Computed values

r²SCAN+rVV10 run on monoclinic (P21/c) Hf0.5Zr0.5O2 with Sb on 6.25% of the cation sites and compensating vacancies on 1.56% of the O sites, stress-free, one quasi-random Hf15Zr15Sb2O63 cell finished: average Bader charge of Sb = 2.03 e, average Bader charge of Hf = 2.72 e, average Bader charge of Zr = 2.68 e, average Bader charge of O = -1.35 e